Computed values

GaHf2O4 (space group Cm)
functional: r2SCAN
net moment: 0.0 μB per atom

tetragonal Ge1 O7 Sb2 (space group P4̄m2)
functional: r2SCAN+rVV10
net moment: 0.0 μB per atom

trigonal O3 Pb2 Ti1 (space group P3̄)
functional: r2SCAN+U+rVV10
net moment: 0.0 μB per atom

monoclinic CaMgO₂ (calcium magnesium oxide) (space group C2/c)
functional: r2SCAN+U
net moment: 0.0 μB per atom

Co3ZrO5 (space group Pc)
functional: r2SCAN+U
net moment: 0.0 μB per atom

monoclinic Hf1 S5 Sn1 Sr1 (space group C2/c)
functional: r2SCAN
net moment: 0.0 μB per atom

monoclinic B1 O6 Pd1 Ta1 (space group C2/c)
functional: r2SCAN
net moment: 0.0 μB per atom

monoclinic As4 Mg1 Ni5 (space group C2)
functional: r2SCAN+rVV10
net moment: 0.0 μB per atom

hexagonal Rh1 Ta1 Zn1 (space group P6₃/mmc)
functional: r2SCAN
net moment: 0.0 μB per atom

Gd2VO5 (space group Pna21)
functional: r2SCAN+U
net moment: 0.0 μB per atom

orthorhombic MgB₂O₄ (magnesium metaborate) (space group C222)
functional: r2SCAN
net moment: 0.0 μB per atom

rhombohedral Fe8 Mo1 Ta3 (space group R3m)
functional: r2SCAN
net moment: 1.5 μB per atom

monoclinic Ru2 Si1 Ti2 (space group C2/m)
functional: r2SCAN
remark: the magnetic order is undecided
net moment: 0.0 μB per atom

monoclinic Si1 Sn4 (space group P2/m)
functional: r2SCAN
net moment: 0.0 μB per atom

YCF7 (space group P21/c)
functional: r2SCAN+rVV10
net moment: 0.0 μB per atom

triclinic Hf1 Sb1 Se6 Si1 (space group P1̄)
functional: HSE06+D3
net moment: 0.0 μB per atom

tetragonal Rh3 Sn1 (space group I4/mmm)
functional: r2SCAN
net moment: 0.0 μB per atom

rutile TaO2 (space group P42/mnm)
functional: r2SCAN
net moment: 0.0 μB per atom

orthorhombic Ge1 S1 Si1 (space group P222₁)
functional: r2SCAN+rVV10
net moment: 0.0 μB per atom

hexagonal C2 Hf2 N1 Ta1 (space group P6₃/mmc)
functional: r2SCAN
net moment: 0.0 μB per atom

orthorhombic C2 Ge1 Mn4 Pr2 Si1 (space group Amm2)
functional: r2SCAN
remark: 4f moments left out
net moment: 0.0 μB per atom

orthorhombic Pb2 Se3 Sn1 Sr1 Te1 (space group Pmmm)
functional: r2SCAN+rVV10
net moment: 0.0 μB per atom

hexagonal Hg1 Na1 Sb1 (space group P6₃mc)
functional: r2SCAN
net moment: 0.0 μB per atom

Mg3ZrO5 (space group P21/c)
functional: r2SCAN
net moment: 0.0 μB per atom

tetragonal Mg1 Se4 Zn3 (space group I4̄2m)
functional: r2SCAN
net moment: 0.0 μB per atom

trigonal TiO₂ (titanium dioxide) (space group P3₁21)
functional: r2SCAN
net moment: 0.0 μB per atom

orthorhombic Mg3 O2 S1 (space group Cmcm)
functional: r2SCAN+rVV10
net moment: 0.0 μB per atom

monoclinic Pt2 Se6 Sn1 V1 (space group Pm)
functional: r2SCAN+rVV10
remark: the magnetic order is undecided
net moment: 0.1 μB per atom

Na2UO4 (space group Fd-3m)
functional: r2SCANh
net moment: 0.0 μB per atom

trigonal Al3 Ba2 La4 O18 Ti2 W1 (space group P3̄)
functional: HSE06
net moment: 0.0 μB per atom

orthorhombic Sc3 Si1 (space group Pnma)
functional: r2SCAN
remark: the magnetic order is undecided
net moment: 0.0 μB per atom

tetragonal Be4 Cr1 H4 (space group I4/mmm)
functional: PBEsol
net moment: 0.0 μB per atom